Calculated properties

Task: estimate the PET-OMat-S (machine-learned potential) result for a neutral Pb-on-Cd antisite in PbCdTe2 (R-3m) (28-atom cell, from the pure elements).
Answer: formation energy -0.19 eV

Q: What does GGA-PBE give for a neutral missing hafnium atom in C₂CaHfNi₂ (P-4m2) (vs. pure elements, 24 atoms/cell) (remark: doubtful: it includes the strain energy of another functional's geometry)?
A: The formation energy is 5.41 eV.